Task: estimate the a mean-field microkinetic model on RPBE//rev-vdW-DF2 (worse than guessing on published processes) result for thermal atomic layer deposition of ruthenium on Ru(0001) with (ethylbenzene)(1,3-butadiene)ruthenium (EBBDRu) followed by NH3 and then H2 (doses: 10 Pa for 2 s then 100 Pa for 10 s then 100 Pa for 10 s, with 5 s purges, PhEt: ethylbenzene) (remark: this model missed its lab check; the precursor already loosens a ligand as it lands; the model has no sink for the precursor's carbon, so any that stays limits growth; no growth of Ru, with solid C favoured; that may be false, as this functional puts deposition too far uphill).
Answer: net Ru growth per cycle (100 °C) 0.00 atoms/nm²